* Hf4SnC2Te (P-6m2): DFT (r2SCAN) width of hyperbolic range 0.00 eV, mean interband ε2 from 800 to 2500 nm 29
* RhZnGa2 (Cmcm): DFT (r2SCAN) width of hyperbolic range 0.00 eV, mean interband ε2 from 800 to 2500 nm 24
* La4Ni3Ga intermetallic (Pmm2): DFT (r2SCAN) width of hyperbolic range 0.00 eV, mean interband ε2 from 800 to 2500 nm 42
* Y2Ni4Zn5 intermetallic (Fmmm): DFT (r2SCAN) width of hyperbolic range 0.00 eV, mean interband ε2 from 800 to 2500 nm 37
* BaAgInSn2 intermetallic (I4mm): DFT (r2SCAN) width of hyperbolic range 0.00 eV, mean interband ε2 from 800 to 2500 nm 24
* Ni3Bi2 intermetallic (Ibam): DFT (r2SCAN) width of hyperbolic range 0.00 eV, mean interband ε2 from 800 to 2500 nm 33
* manganese iron gallium carbide Mn2Fe4Ga2C (P4/mmm): DFT (r2SCAN) width of hyperbolic range 0.00 eV, mean interband ε2 from 800 to 2500 nm 31
* lanthanum palladium zinc silicide LaPdZn2Si (Imm2): DFT (r2SCAN) width of hyperbolic range 0.00 eV, mean interband ε2 from 800 to 2500 nm 30
* Mg6InSn2 intermetallic (Immm): DFT (r2SCAN) width of hyperbolic range 0.00 eV, mean interband ε2 from 800 to 2500 nm 33
* ZrNi4Al2 intermetallic (P2_1/m): DFT (r2SCAN) width of hyperbolic range 0.00 eV, mean interband ε2 from 800 to 2500 nm 38
* MgZr2Rh3 intermetallic (P4/mmm): DFT (r2SCAN) width of hyperbolic range 0.00 eV, mean interband ε2 from 800 to 2500 nm 34
* In5Ga2Sn2 (C2/m): DFT (r2SCAN) width of hyperbolic range 0.00 eV, mean interband ε2 from 800 to 2500 nm 93